DFT results

1. Ni3Fe7 in #12, +2% uniaxial strain parallel to [001]: PBEsol+DMFT max. long-lived d moment (PM state) 1.665 Bohr magnetons, largest instantaneous d-electron local moment 2.313 Bohr magnetons, ratio of the quasiparticle effective mass to the band mass 3.653
2. In2Co2Pd3 in #12, ε_biax = -3% in the (100) plane: PBEsol+DMFT max. long-lived d moment (PM state) 1.141 Bohr magnetons, largest instantaneous d-electron local moment 1.688 Bohr magnetons, ratio of the quasiparticle effective mass to the band mass 3.223
3. AlNb4N3 in #194: PBEsol+DMFT max. long-lived d moment (PM state) 0.070 Bohr magnetons, largest instantaneous d-electron local moment 1.694 Bohr magnetons, ratio of the quasiparticle effective mass to the band mass 1.105
4. FeRhPdGa in F-43m: PBEsol+DMFT max. long-lived d moment (PM state) 2.855 Bohr magnetons, largest instantaneous d-electron local moment 2.980 Bohr magnetons
5. MgFeMnV in #129: PBEsol+DMFT max. long-lived d moment (PM state) 2.673 Bohr magnetons, largest instantaneous d-electron local moment 3.072 Bohr magnetons
6. CaCuO2 in Cmmm, +0.5% uniaxial strain along [001]: PBEsol+DMFT max. long-lived d moment (PM state) 0.780 Bohr magnetons, largest instantaneous d-electron local moment 0.915 Bohr magnetons
7. C10H24N2NiO6 in C2, at 1 GPa: PBEsol+DMFT max. long-lived d moment (PM state) 1.851 Bohr magnetons, largest instantaneous d-electron local moment 1.891 Bohr magnetons
8. Co2S in #63, at 2 GPa: PBEsol+DMFT max. long-lived d moment (PM state) 0.311 Bohr magnetons, largest instantaneous d-electron local moment 1.496 Bohr magnetons, ratio of the quasiparticle effective mass to the band mass 1.628
9. Ti2MoS2Se4 in P3m1: PBEsol+DMFT max. long-lived d moment (PM state) 0.036 Bohr magnetons, largest instantaneous d-electron local moment 1.760 Bohr magnetons
10. La4PdPt3Si4 in P1, C2 order: PBEsol+DMFT max. long-lived d moment (PM state) 0.020 Bohr magnetons, largest instantaneous d-electron local moment 0.740 Bohr magnetons, ratio of the quasiparticle effective mass to the band mass 1.001
11. AgNi5Se in #123, keeping the Pd5AgSe lattice: PBEsol+DMFT max. long-lived d moment (PM state) 0.721 Bohr magnetons, largest instantaneous d-electron local moment 1.040 Bohr magnetons, ratio of the quasiparticle effective mass to the band mass 5.245
12. Au5Ni4 in #139: PBEsol+DMFT max. long-lived d moment (PM state) 0.417 Bohr magnetons, largest instantaneous d-electron local moment 1.014 Bohr magnetons, ratio of the quasiparticle effective mass to the band mass 2.754
13. Mn3Hg3Se2Te4 in #156: PBEsol+DMFT max. long-lived d moment (PM state) 4.785 Bohr magnetons, largest instantaneous d-electron local moment 4.807 Bohr magnetons
14. LaRuGe2 in P21/m: PBEsol+DMFT max. long-lived d moment (PM state) 0.063 Bohr magnetons, largest instantaneous d-electron local moment 1.459 Bohr magnetons, ratio of the quasiparticle effective mass to the band mass 1.051
15. NbGe in Immm, -1.5% uniaxial strain along [100]: PBEsol+DMFT max. long-lived d moment (PM state) 0.043 Bohr magnetons, largest instantaneous d-electron local moment 1.741 Bohr magnetons, ratio of the quasiparticle effective mass to the band mass 1.104
16. TaTi2MgO6 in #146: PBEsol+DMFT max. long-lived d moment (PM state) 0.691 Bohr magnetons, largest instantaneous d-electron local moment 1.490 Bohr magnetons, ratio of the quasiparticle effective mass to the band mass 1.675
17. Mn3CoPtNi7 in Pmm2: PBEsol+DMFT max. long-lived d moment (PM state) 3.587 Bohr magnetons, largest instantaneous d-electron local moment 3.745 Bohr magnetons
18. FeTa5 in #123: PBEsol+DMFT max. long-lived d moment (PM state) 0.470 Bohr magnetons, largest instantaneous d-electron local moment 1.828 Bohr magnetons, ratio of the quasiparticle effective mass to the band mass 1.198
19. D022 Ni3V: PBEsol+DMFT max. long-lived d moment (PM state) 0.272 Bohr magnetons, largest instantaneous d-electron local moment 1.903 Bohr magnetons, ratio of the quasiparticle effective mass to the band mass 1.404
20. NiPt6VMn in #42: PBEsol+DMFT max. long-lived d moment (PM state) 3.566 Bohr magnetons, largest instantaneous d-electron local moment 3.736 Bohr magnetons
21. Fe6MnGe6 in #71: PBEsol+DMFT max. long-lived d moment (PM state) 3.641 Bohr magnetons, largest instantaneous d-electron local moment 3.766 Bohr magnetons
22. Sn6CoLa in #123: PBEsol+DMFT max. long-lived d moment (PM state) 0.300 Bohr magnetons, largest instantaneous d-electron local moment 1.374 Bohr magnetons, ratio of the quasiparticle effective mass to the band mass 1.164
23. VZrHfSe6 in #146: PBEsol+DMFT max. long-lived d moment (PM state) 1.300 Bohr magnetons, largest instantaneous d-electron local moment 2.071 Bohr magnetons, ratio of the quasiparticle effective mass to the band mass 2.110
24. CoPt6Ni in P4/mmm: PBEsol+DMFT max. long-lived d moment (PM state) 1.688 Bohr magnetons, largest instantaneous d-electron local moment 1.958 Bohr magnetons, ratio of the quasiparticle effective mass to the band mass 2.528